PBE+D3(BJ) run on Hf4S5Te3 [Pm], -1.5% uniaxial strain parallel to [010] finished: longest Hf bond length in the first coordination shell = 2.894 Å, mean ε_trans = 0.276 %
PBE run on HfTiO4 [Pmn21], at 20 GPa finished: longest Hf bond length in the first coordination shell = 2.040 Å, relative change in volume ΔV/V0 = -8.407 %
LDA run on Hf2ZrNbO8 [Pmm2] finished: longest Hf bond length in the first coordination shell = 2.312 Å
PBE run on HfWO5 [Pm], +1.5% uniaxial strain parallel to [100] finished: longest Hf bond length in the first coordination shell = 2.207 Å, mean ε_trans = -0.418 %
PBEsol run on HfZrNbN3 [Imm2], +1% uniaxial strain parallel to [100] finished: longest Hf bond length in the first coordination shell = 2.228 Å, mean ε_trans = -0.283 %
PBEsol run on Hf3ZrC4 [Cmmm], +1.5% uniaxial strain parallel to [100] finished: longest Hf bond length in the first coordination shell = 2.324 Å, mean ε_trans = -0.315 %
r2SCAN+D3(BJ) run on HfZrCl8 [P2], -0.75% equibiaxial strain in (001) finished: longest Hf bond length in the first coordination shell = 2.632 Å, (001) out-of-plane strain = 0.298 %
PBE run on cotunnite HfO2 [Pnma], +1% biaxial strain in the (010) plane finished: longest Hf bond length in the first coordination shell = 2.267 Å, (010) out-of-plane strain = -0.790 %
PBE+D3(BJ) run on HfTaSe4 [C2/m], -3% equibiaxial strain in (001) finished: longest Hf bond length in the first coordination shell = 2.649 Å, (001) out-of-plane strain = 1.762 %
PBEsol run on Hf2TiVO8 [Pm], +2.25% equibiaxial strain in (010) finished: longest Hf bond length in the first coordination shell = 2.193 Å, (010) out-of-plane strain = -1.747 %
LDA run on Hf4Ta3 [Imm2], at 6 GPa finished: longest Hf bond length in the first coordination shell = 3.090 Å, relative change in volume ΔV/V0 = -3.748 %
PBE run on HfZrTi2N2 [P21], -1.2% equibiaxial strain in (010) finished: longest Hf bond length in the first coordination shell = 2.227 Å, (010) out-of-plane strain = 1.594 %